DyCo4B (P6/mmm): calculated and measured properties

Lattice constant a. Calculations give 5.005 Å with GGA-PBE. Measurements give 4.991 Å (CeCo4B type, 298 K).

Lattice constant c. Calculations give 6.818 Å with GGA-PBE. In the lab it is 6.885 Å (CeCo4B type, 298 K), 6.863 Å (CeCo4B type, 298 K) and 6.87 Å (CeCo4B type, 298 K).